First-principles data

Within rev-vdW-DF2//r2SCAN+rVV10, the reaction NH3(g) → NH2* + H* (dissociative adsorption) at the two atoms of one dimer (bare Ge and bare Ge) on Ge(001)-(2×1):Cl surface, apart from the reacting sites (cell cross-section 2.56 nm² parallel to the surface) (remark: not checked against measurements) is found to have an adsorption energy before reaction, E(adsorbed) − E(separated) of -1.70 eV and an energy of reaction, from isolated reactants to product of -0.85 eV. The reaction O-Mg(C5H5)* + H2 → O-MgH* + CpH (co-reactant's ligand exchange; following O-H* + MgCp2 → O-Mg(C5H5)* + CpH; the grafted Mg is bonded to one O and one OH of the surface) on α-cristobalite SiO<sub>2</sub>(101) slab with 4.9 single Si–OH groups per square nanometer of surface (calculated in a cell of 1.63 square nanometers) was studied in HSE06-D3(BJ)//r2SCAN+rVV10 (remark: not checked against measurements), where its E(pre-reaction complex) − E(surface) − E(gas-phase reactant) equals -0.07 eV, its reaction energy with reactants and products at infinite separation equals 1.27 eV, its ΔE (separated reactants → adsorbed products, before desorption) equals 0.60 eV and its E<sub>des</sub> of the gas-phase product equals 0.67 eV. The ligand transfer F* + BCl3 → Cl* + BFCl2, which hands Cl to a top Al atom (originally bonded to 2 O and 2 F) on fluorinated α-Al2O3(0001), with 10.2 F per nm² (1.37 nm² cell) was studied in rev-vdW-DF2//r2SCAN+rVV10 (remark: not checked against measurements; the starting site has a lower form), where its E<sub>ads</sub> of the reactant prior to reaction (more negative = stronger binding) equals -0.32 eV, its ΔE (separated reactants → separated products) equals -0.35 eV, its reaction energy before product desorption, relative to the separated reactants equals -0.54 eV and its desorption energy of the volatile product equals 0.19 eV. The reaction SiH(NMe2)3 → SiH(NMe2)2* + NMe2* (dissociative adsorption) on bare β-Si3N4(0001) (calculated in a cell of 1.50 square nanometers) was studied in HSE06-D3(BJ)//r2SCAN+rVV10 (remark: not checked against measurements), where its E(pre-reaction complex) − E(surface) − E(gas-phase reactant) equals -4.31 eV, its reaction energy ΔE<sub>r</sub> with respect to the isolated reactants equals -2.96 eV and its ΔE<sub>rxn</sub> relative to the separated reactants, best site found equals -5.23 eV. The reaction Si-H* + Ta(NMe2)5 → Si-NMe2* + TaH(NMe2)4 (ligand's swap with surface hydrogen) on Si(100)-2×1 fully terminated by H–Si–Si–H dimers (calculated in a cell of 1.18 square nanometers) was studied in HSE06-D3(BJ)//r2SCAN+rVV10 with a ωB97M-V cluster correction (remark: not checked against measurements), where its E(pre-reaction complex) − E(surface) − E(gas-phase reactant) equals -0.93 eV, its reaction energy with reactants and products at infinite separation equals 0.00 eV, its ΔE (separated reactants → adsorbed products, before desorption) equals -0.13 eV and its E<sub>des</sub> of the gas-phase product equals 0.13 eV. Within rev-vdW-DF2//r2SCAN+rVV10, the etch step CH3F(g) → CH3 (on 1 As) + F (on 1 Ga) (CH3F breaking its C-F bond) on pristine GaAs(110) (computational cell spanning 1.35 nm² in the surface plane) (remark: not checked against measurements) is found to have an E<sub>ads</sub> = E(surface + reactant) − E(surface) − E(reactant) of -0.34 eV and a ΔE<sub>rxn</sub> from isolated reactants to product of -1.36 eV. Within RPBE//r2SCAN+rVV10, the etch step CH3F(g) → CH3 (on 1 O) + F (on 1 Hf), with the surface's O-Hf formed, and Hf-O parted (CH3F breaking its C-F bond) on a-HfO<sub>2</sub> surface, no adsorbates (simulation cell with a 1.19 nm² cross-section parallel to the surface) (remark: not checked against measurements; one patch of a glass that a learned potential made) is found to have an E<sub>ads</sub> of the reactant prior to reaction (more negative = stronger binding) of -0.36 eV and a reaction energy referenced to the separated reactants of -1.06 eV. Within r2SCAN+rVV10, the etch step *GaBr + HBr(g) → *GaBr-Br + H (on 1 N), where Br is shared with Ga (HBr splitting its H-Br bond; once the site has reacted with 1 HBr) on pristine GaN(10-10) (computational cell spanning 0.99 nm² in the surface plane) (remark: not checked against measurements) is found to have an E<sub>ads</sub> = E(surface + reactant) − E(surface) − E(reactant) of -0.82 eV.